First-principles data

Compound	Theory	V-H distance (new bond, first product) [Å]	Mayer bond order between the newly bonded V and H atoms in the first product	Charge on V in the first product from Hirshfeld population analysis [e]	Length of the new silicon–chlorine bond in the second reaction product [Å]	Mayer bond order (MBO) of the newly formed Si–Cl bond in the second product	q_Hirshfeld(Si) in product 2 [e]
ligand-exchange pathway from VOCl3 + SiH2Cl2 to VH(O)Cl2 + SiHCl3 in the gas phase	ωB97X-D3(BJ)	1.59	0.93	0.46	2.03	1.22	0.35